DFT results

formula & symmetry & theory & result \\
\hline
CaAg2CoF6 & P21/c & r²SCAN+U & second-order elastic constant C$_{44}$ 21.4 GPa; second-order elastic constant C$_{55}$ 17.1 GPa; second-order elastic constant C$_{66}$ 29.9 GPa; second-order elastic constant C$_{15}$ 0.7 GPa; second-order elastic constant C$_{25}$ 2.6 GPa; second-order elastic constant C$_{35}$ -3.7 GPa \\
B1 F1 K1 O4 P1 & Cc & r²SCAN & second-order elastic constant C$_{11}$ 86.7 GPa; second-order elastic constant C$_{12}$ 32.8 GPa; second-order elastic constant C$_{13}$ 17.1 GPa; second-order elastic constant C$_{22}$ 130 GPa; second-order elastic constant C$_{23}$ 16.3 GPa; second-order elastic constant C$_{33}$ 52.0 GPa \\
C15 TaCo$_{2}$ & - & r²SCAN & second-order elastic constant C$_{11}$ 332 GPa; second-order elastic constant C$_{12}$ 177 GPa; second-order elastic constant C$_{44}$ 121 GPa \\
Ba4 S3 Te1 & Cmmm & r²SCAN+rVV10 & second-order elastic constant C$_{11}$ 72.4 GPa; second-order elastic constant C$_{12}$ 14.3 GPa; second-order elastic constant C$_{13}$ 38.8 GPa; second-order elastic constant C$_{22}$ 96.3 GPa; second-order elastic constant C$_{23}$ 15.1 GPa; second-order elastic constant C$_{33}$ 72.2 GPa \\
Al3 Mo2 V4 & C2/m & r²SCAN & second-order elastic constant C$_{11}$ 270 GPa; second-order elastic constant C$_{12}$ 111 GPa; second-order elastic constant C$_{13}$ 67.9 GPa; second-order elastic constant C$_{22}$ 205 GPa; second-order elastic constant C$_{23}$ 110 GPa; second-order elastic constant C$_{33}$ 264 GPa \\
Dy1 Ga2 Ni1 & Cmcm & r²SCAN & second-order elastic constant C$_{11}$ 188 GPa; second-order elastic constant C$_{12}$ 79.1 GPa; second-order elastic constant C$_{13}$ 104 GPa; second-order elastic constant C$_{22}$ 142 GPa; second-order elastic constant C$_{23}$ 45.9 GPa; second-order elastic constant C$_{33}$ 172 GPa \\
Fe1 La2 Li1 O6 & R$\bar{3}$ & r²SCAN+U & second-order elastic constant C$_{15}$ 10.9 GPa \\
Ba8 In2 Si1 & C2/m & r²SCAN & second-order elastic constant C$_{11}$ 25.4 GPa; second-order elastic constant C$_{12}$ 10.9 GPa; second-order elastic constant C$_{13}$ 8.9 GPa; second-order elastic constant C$_{22}$ 33.4 GPa; second-order elastic constant C$_{23}$ 9.8 GPa; second-order elastic constant C$_{33}$ 26.6 GPa \\
Ca6 Rh1 Te2 & P$\bar{6}$2m & r²SCAN+rVV10 & second-order elastic constant C$_{11}$ 63.4 GPa; second-order elastic constant C$_{12}$ 24.9 GPa; second-order elastic constant C$_{13}$ 23.9 GPa; second-order elastic constant C$_{33}$ 57.8 GPa; second-order elastic constant C$_{44}$ 29.9 GPa \\
Ba5 Mn1 N5 & C2/m & r²SCAN & second-order elastic constant C$_{46}$ -0.9 GPa \\
B4 Lu1 Ru4 & I4$_{1}$/acd & r²SCAN & second-order elastic constant C$_{11}$ 427 GPa; second-order elastic constant C$_{12}$ 172 GPa; second-order elastic constant C$_{13}$ 187 GPa; second-order elastic constant C$_{33}$ 414 GPa; second-order elastic constant C$_{44}$ 111 GPa; second-order elastic constant C$_{66}$ 92.3 GPa \\
Sr3Cu2 & R-3 & r²SCAN & second-order elastic constant C$_{15}$ -0.3 GPa \\
Nb2 Ta2 Ti5 & P$\bar{1}$ & r²SCAN & second-order elastic constant C$_{44}$ 38.8 GPa; second-order elastic constant C$_{55}$ 29.0 GPa; second-order elastic constant C$_{66}$ 34.8 GPa; second-order elastic constant C$_{14}$ -5.1 GPa; second-order elastic constant C$_{15}$ -4.4 GPa; second-order elastic constant C$_{16}$ 2.8 GPa \\
C$_{14}$H$_{20}$FNOS & P2$_{1}$ & r²SCAN+rVV10 & second-order elastic constant C$_{11}$ 19.5 GPa; second-order elastic constant C$_{12}$ 7.5 GPa; second-order elastic constant C$_{13}$ 6.6 GPa; second-order elastic constant C$_{22}$ 16.6 GPa; second-order elastic constant C$_{23}$ 6.8 GPa; second-order elastic constant C$_{33}$ 21.1 GPa \\
CaMn3(P2O7)2 & P21/c & r²SCAN+U & second-order elastic constant C$_{46}$ -5.5 GPa \\
RbAuBr3 & C2/m & r²SCAN+rVV10 & second-order elastic constant C$_{11}$ 28.7 GPa; second-order elastic constant C$_{12}$ 9.7 GPa; second-order elastic constant C$_{13}$ 17.2 GPa; second-order elastic constant C$_{22}$ 35.2 GPa; second-order elastic constant C$_{23}$ 16.3 GPa; second-order elastic constant C$_{33}$ 18.1 GPa \\